Simulation summary

Calculations on the activated complex of the gas-phase reaction in which SiH2Cl2 silylates Ti(CH3)Cl3 to yield Ti(SiHCl2)Cl3 and CH4 (singlet-state reaction) with ωB97X-D3(BJ) yield a H-C distance (forming bond) of 1.44 Å and a H-C Mayer bond order (forming bond) of 0.34. With ωB97X-D3(BJ), we obtain for the transition state of the gas-phase protolysis MnCp2 + PH3 → Mn(PH2)Cp + CpH (sextet path) a H-C distance (forming bond) of 1.38 Å and a H-C Mayer bond order (forming bond) of 0.45.